- BN, 2D sheet: non-SCC DFTB+LJ (tight binding) (remark: without LO-TO splitting) top zone-centre optical mode 1431 cm^-1
- Ba2Br2O in No. 72, using the Ba2OI2 cell parameters: DFT-LDA lowest zone-center optical phonon frequency (negative if imaginary) 35.11 cm^-1
- Cu2GaO4Sc in No. 164, using the ScCu2InO4 cell parameters: HSE03 theoretical Eg (direct) 2.847 eV
- BiMn2O6Sc in No. 146: DFT (PBE) atomic volume 12 Å³ per atom
- Cr3Li2O8Te in No. 186: PBE+U magnetic moment per atom 0.6 μ_B/atom
- TaZr2NbSi4 in Pmmm: DFT (PBEsol) D(E) averaged from about 0.2 eV below to about 0.2 eV above EF 0.531 states/eV per atom
- O6PbSb2 in No. 166, external pressure of 1.5 GPa: DFT (PBE) (remark: doubtful) hole eff. mass (directional harmonic avg.) 8.677 m_e
- Au2Sn in No. 194: DFT (PBEsol) atomic volume 20 Å³ per atom
- In4P3As in Cm: DFT (PBEsol) incompressibility 64 GPa
- AlW in No. 65: DFT-LDA lowest zone-center optical phonon frequency (negative if imaginary) 61.82 cm^-1
- wurtzite GaN in No. 186, biaxial ε∥ = +3%, (0001) plane: GFN1-xTB (tight binding) strain energy Es 14.63 meV atom⁻¹, average in-plane stress (tensile positive) 5.707 GPa
- C2GaY6Zn in No. 225: DFT (PBEsol) (remark: doubtful: differences from other cells or methods may come from unequal k-meshes, smearings or other settings) shear modulus (VRH average) 50.22 GPa, Young's modulus E in the Hill approximation 124.3 GPa, elastic tensor component C11 153.4 GPa, elastic tensor component C12 41.50 GPa, elastic tensor component C44 46.71 GPa